Simulation summary

We ran SevenNet-l3i5 (machine-learned potential) on a neutral missing Sb atom (V_Sb) (4-fold site) in BaPt2Sb2 [No. 12] (40-atom host supercell, chemical potentials taken from the elemental phases) and found that its E_form is 1.09 eV. When a neutral Rh-on-S antisite (next to 1 Ir and 3 Rh) in IrRh5S8 [I-4m2] (28-atom cell, from the pure elements) is calculated with PET-OMat-S (machine-learned potential), the E_form is 2.67 eV. When a neutral missing Pd atom (V_Pd) (site 2 of 4) in Nb2Pd9Zn [No. 123] (24-atom host supercell, chemical potentials taken from the elemental phases) is calculated with r2SCAN, the E_form is 2.24 eV. We ran MACE-MPA-0 (machine-learned potential) on a neutral Sc antisite on the Rh site (Sc_Rh) in ScRh2Si [No. 139] (32-atom host supercell, chemical potentials taken from the elemental phases) (remark: doubtful: it relaxed to a cell whose proportions differ from the given one's by over 8%) and found that its E_form is 1.48 eV. When a neutral missing Y atom (V_Y) in YCu6O8 [No. 225] (60-atom host supercell, chemical potentials taken from the elemental phases) is calculated with r2SCAN, the E_form is 12.29 eV. We ran HSE06 on a neutral missing Zn atom (V_Zn) (site 4 of 6) in Zn3SSe2 [No. 156] (36-atom host supercell, chemical potentials taken from the elemental phases) (remark: doubtful: it includes the strain energy of another functional's geometry) and found that its E_form is 5.09 eV. When a neutral missing In atom (V_In) (site 2 of 2) in In2BiSbTe4 [No. 10] (32-atom host supercell, chemical potentials taken from the elemental phases) is calculated with PBEsol (remark: doubtful), the E_form is 0.26 eV. We ran PBEsol on a neutral Mo-on-Bi antisite in MoBiF6 [R-3] (32-atom cell, from the pure elements) and found that its E_form is 1.38 eV. When a neutral missing Bi atom (V_Bi) in Ga2BiSbO8 [No. 65] (48-atom host supercell, chemical potentials taken from the elemental phases) is calculated with SevenNet-l3i5+D3(BJ) (machine-learned potential), the E_form is 10.20 eV. We ran HSE06 on a neutral Au-on-Br antisite in Ba2AuO2Br [R-3m] (24-atom cell, from the pure elements) and found that its E_form is 3.47 eV. When a neutral missing Ni atom (V_Ni) (next to 4 Ag, 4 Co and 4 Ni) in Co4Ni3Ag [No. 115] (32-atom host supercell, chemical potentials taken from the elemental phases) is calculated with r2SCAN, the E_form is 0.88 eV. When a neutral S vacancy (site 2 of 2) in HgGa2S2Se2 [P1] (35-atom cell, from the pure elements) is calculated with MACE-MPA-0 (machine-learned potential), the E_form is 1.78 eV. We ran BEEF-vdW on a neutral missing Pt atom (V_Pt) in Ir3PtAl4 [No. 123] (32-atom host supercell, chemical potentials taken from the elemental phases) and found that its E_form is 1.82 eV. We ran r2SCAN on a neutral missing C atom (V_C) (next to 3 Hf and 3 Ti) in TiHf2C2N [No. 156] (24-atom host supercell, chemical potentials taken from the elemental phases) and found that its E_form is 1.87 eV. We ran PET-OMat-S (machine-learned potential) on a neutral H interstitial (H_i) in antifluorite lithium sulfide [No. 225] (S-rich case, periodic cell with 48 atoms) and found that its E_form is 1.91 eV. When a neutral Sr vacancy in Sr2PAt [R-3m] (28-atom cell, from the pure elements) is calculated with PBEsol, the E_form is 4.82 eV. When a neutral missing Al atom (V_Al) in Y4Au3Al [No. 25] (32-atom host supercell, chemical potentials taken from the elemental phases) is calculated with r2SCAN+SOC (remark: doubtful: it includes the strain energy of another functional's geometry), the E_form is 1.39 eV. When a neutral missing Al atom (V_Al) (site 1 of 5) in In2Al5P2As5 [No. 8] (42-atom host supercell, chemical potentials taken from the elemental phases) is calculated with r2SCAN, the E_form is 4.68 eV. We ran r2SCAN+D3(BJ) on a neutral missing Se atom (V_Se) (site 2 of 6) in Hf4TiS4Se6 [No. 156] (45-atom host supercell, chemical potentials taken from the elemental phases) and found that its E_form is 4.02 eV. We ran rev-vdW-DF2 on a neutral La vacancy (3-fold site) in La8Ge5Sb [I-4] (28-atom cell, from the pure elements) and found that its E_form is 2.88 eV. We ran HSE06 on a neutral missing Ir atom (V_Ir) in Sr2CaIr [No. 62] (32-atom host supercell, chemical potentials taken from the elemental phases) (remark: doubtful: it includes the strain energy of another functional's geometry) and found that its E_form is 0.97 eV. We ran r2SCAN on a neutral missing B atom (V_B) in Pt2Ni3B2 [No. 12] (35-atom host supercell, chemical potentials taken from the elemental phases) and found that its E_form is 1.16 eV. We ran rev-vdW-DF2 on a neutral missing Se atom (V_Se) in WSeTe [No. 59] (24-atom host supercell, chemical potentials taken from the elemental phases) and found that its E_form is 3.19 eV. When a neutral Rh antisite on the Pd site (Rh_Pd) in Fe4RhPd4 [No. 139] (27-atom host supercell, chemical potentials taken from the elemental phases) is calculated with PBEsol, the E_form is 0.14 eV. We ran PBEsol on a neutral Na antisite on the Zn site (Na_Zn) (site 2 of 3) in KNaZn3O4 [No. 8] (27-atom host supercell, chemical potentials taken from the elemental phases) and found that its E_form is 1.17 eV. We ran SOGGA on a neutral Al-on-Y antisite (11-fold site) in Y6Ga2Al [P-62m] (27-atom cell, from the pure elements) (remark: doubtful: it includes the strain energy of another functional's geometry) and found that its E_form is 0.81 eV. When a neutral Se interstitial in MnZnSnSe4 [Imma] (28-atom cell, from the pure elements) is calculated with PET-OMat-S (machine-learned potential), the E_form is 1.45 eV. When a neutral missing Rh atom (V_Rh) (site 1 of 3) in La2ZrRh4Sb3 [No. 115] (30-atom host supercell, chemical potentials taken from the elemental phases) is calculated with r2SCAN, the E_form is 0.90 eV. When a neutral missing Ga atom (V_Ga) (site 1 of 3) in Co6Ga5Ge [No. 65] (36-atom host supercell, chemical potentials taken from the elemental phases) is calculated with PBEsol, the E_form is 1.46 eV. We ran MS-PBEl on a neutral missing Ga atom (V_Ga) (site 4 of 6) in InGa6As3Sb4 [No. 44] (28-atom host supercell, chemical potentials taken from the elemental phases) (remark: doubtful: it includes the strain energy of another functional's geometry) and found that its E_form is 3.15 eV. When a neutral C interstitial in Y4Zn3Al [Pmmm] (32-atom cell, from the pure elements) is calculated with r2SCAN, the E_form is -0.39 eV. When a neutral Mo-on-Ta antisite in Ta2MoN3 [P-6m2] (24-atom cell, from the pure elements) is calculated with HSE06 (remark: doubtful: it includes the strain energy of another functional's geometry), the E_form is 1.80 eV.